First-principles data

With DFT (r2SCAN), we obtain for tetragonal SrCu2Te2 [No. 139] (uniaxial [100] strain of +1.2%) an E_strain of 0.996 meV per atom and a uniaxial stress (tension positive) of 1.082 GPa.
Calculations on tetragonal CuGa3As2Te2 [No. 115] (+1% (110) biaxial strain, out-of-plane dimension fixed) with PET-OMat-S+D3(BJ) (machine-learned potential) yield an E_strain of 1.998 meV per atom and an average in-plane normal stress (+ tensile, − compressive) of 1.266 GPa.